a short-circuited Hf(0001)/wurtzite ZnO(0001)/Hf(0001) capacitor (8 cation planes thick, hcp Hf strained to fit the film, single domain) was studied in r²SCAN+rVV10 (remark: not checked against measurements; an interface reacted; a band edge is near the Fermi level in r2SCAN+rVV10, so carriers may spill into the film), where its out-of-plane zero-field polarization of the structure in the film's middle (counted from the layered hexagonal structure) equals 85.9 μC/cm².
a short-circuited capacitor of tetragonal P4mm PbTiO3 (001) between a SrO-terminated SrRuO3(001) bottom electrode and an Al(001) top electrode (slab of 17 cation planes, TiO2-terminated, cubic perovskite SrRuO3 and fcc Al strained to fit the film, sharp single-domain model, P directed toward the bottom interface after spontaneous reversal of the starting upward P) was studied in r²SCAN+rVV10 (remark: not checked against measurements; an electrode reconstructed; carriers spilled into the film in r2SCAN+rVV10, so barriers and fields reflect a pinned band edge, not the interface), where its out-of-plane zero-field polarization of the structure in the film's middle equals 87.6 μC/cm² and its electric displacement field in the film's middle equals 87.6 μC/cm².
Within r²SCAN+rVV10, a shorted capacitor of tetragonal (P4mm) PbTiO3 (001) on SrO-ended SrRuO3(001) and under SrO-ended SrMoO3(001) (17 cation planes thick, ending in TiO2, cubic perovskite SrRuO3 and cubic perovskite SrMoO3 strained to fit the film, abrupt single-domain model, polarized away from the top interface) (remark: not checked against measurements; carriers spilled into the film in r2SCAN+rVV10, so barriers and fields reflect a pinned band edge, not the interface) is found to have an out-of-plane zero-field polarization of the structure in the film's middle of 71.5 μC/cm² and an electric displacement field in the film's middle of 69.3 μC/cm².
a short-circuited RuAl(110)/Hf0.5Zr0.5O2(001)/RuAl(110) capacitor with a ferroelectric Pca2_1 film (8 cation planes thick, ordered alloy, CsCl-type RuAl strained to fit the film, abrupt single-domain model, polarization counted from cubic fluorite, with 1 O removed for each outermost cation at its top interface, polarized toward the top interface) was studied in r²SCAN+rVV10 (remark: not checked against measurements), where its out-of-plane zero-field polarization of the structure in the film's middle (counted from cubic fluorite) equals 42.7 μC/cm², its electric displacement field in the film's middle equals 39.9 μC/cm², its out-of-plane strain in the film's middle (relative to the bulk at the same in-plane lattice) equals 0.4 % and its mean out-of-plane polar cation-anion offset in the bulk equals 0.29 Å.
(0001)-oriented wurtzite Ga0.67Sc0.33N between shorted (110)-oriented tantalum electrodes (8 cation planes thick, ordered alloy with zigzag chains of the minority cation, bcc Ta strained to the film, single domain) was studied in r²SCAN+rVV10 (remark: not checked against measurements; the electrode is strained by up to 6.4%; an interface reacted), where its out-of-plane zero-field polarization of the structure in the film's middle (counted from the layered hexagonal structure) equals 115.9 μC/cm² and its out-of-plane strain in the film's middle (relative to the bulk at the same in-plane lattice) equals 0.1 %.
Within r²SCAN+rVV10, a shorted capacitor of wurtzite Al0.67Sc0.33N (0001) on Pt(111) and under W-ended WN(0001) (8 cation planes thick, ordered alloy with zigzag chains of the rarer cation, fcc Pt and NiAs-type WN strained to fit the film, abrupt single-domain model, polarized toward the top interface) (remark: not checked against measurements) is found to have an out-of-plane zero-field polarization of the structure in the film's middle (counted from the layered hexagonal structure) of 104.5 μC/cm², an electric displacement field in the film's middle of 103.6 μC/cm², an out-of-plane strain in the film's middle (relative to the bulk at the same in-plane lattice) of -0.3 % and a mean out-of-plane polar cation-anion offset in the bulk of 0.50 Å.